First-principles data

Within r²SCAN, the U3O8(OH)2 (0 0 1) surface (space group P-1, triclinic) is found to have a surface formation energy of 0.44 J/m2.